Calculations on BaSiBr6 (Fm-3m) with HSE yield a computed band gap of 2.64 eV.
With GGA-PBEsol, we obtain for potassium manganese trifluoride (I4/mcm) (-3% uniaxial strain parallel to [001]) (remark: not the ground state) a computed band gap of 1.00 eV.
Calculations on ZnInGeAs₃ (Cm) with v2-sregTM yield a computed band gap of 0.00 eV.
With MS-PBEl, we obtain for Ba2SrCaP2O (Cmcm) a computed band gap of 0.98 eV.
With RS-DDH, we obtain for Cd₂Si₂PAs₃ (P1) a computed band gap of 1.42 eV.
With HSE, we obtain for Co₂Ag₂CuRu intermetallic (C2/m) a computed band gap of 0.00 eV.
Calculations on the potassium lithium scandium bromide K₂LiScBr₆ (P4/mbm) with r²SCAN+rVV10 yield a computed band gap of 1.58 eV.
Calculations on the scandium indium gallium nitride Sc₉In₂GaN₃ (P3̄m1) (keeping the Ti₉In₂GaN₃ lattice) with r²SCAN-L yield a computed band gap of 0.00 eV.